(1,3-cyclohexadiene)(methylcyclopentadienyl)iridium adsorbed on bare Cu(111), associative (non-dissociative) adsorption at 0.67 nm⁻² | vdW-DF2 (remark: the same calculation in r2SCAN+rVV10 missed its lab check; partly dissociated, with a bond stretched by over 18%) | adsorption energy (negative if bound): -0.25 eV